DFT results

monoclinic AgP$_3$O$_8$(110) (space group C2/m, #12), 12.3 Å thick by DFT (LDA) -> calculated bandgap energy 2.55 eV
tetragonal HfO$_2$, Fe at the Hf position (Fe$_\text{Hf}$), 1-in-16 replacement by r²SCAN+rVV10 -> total magnetization of the cell 4 μB, max. atomic spin moment m$_s$ 3.240 μB
K2Sn3Te5 (space group C2/m) by DFT-r2SCAN -> formation energy from the elements -0.58 eV atom⁻¹
RbHgF2Br (space group P21/m) by DFT-r2SCAN -> shortest interatomic contact 2.133 angstrom
Mn (space group P63/mmc) by DFT (LDA) -> electronic DOS in a window of about ±0.4 eV centered on the Fermi energy 1.410 states/eV per atom
permingeatite (Cu$_3$SbSe$_4$) by DFT-r2SCAN -> electronic DOS in a window of about ±0.4 eV centered on the Fermi energy 0.338 states/eV per atom
trigonal W$_3$SnS$_7$Se (space group P3m1, #156), Bi at the S position (Bi$_\text{S}$) (site 7 of 7), 1-in-21 replacement by rev-vdW-DF2 (remark: doubtful: it includes the strain energy of another functional's geometry) -> energy of substitution 3.06 eV
orthorhombic CsAu$_2$P(010) (space group Cmcm, #63), 7.2 Å thick by DFT-r2SCAN -> E$_{surf}$ 0.18 J/m^2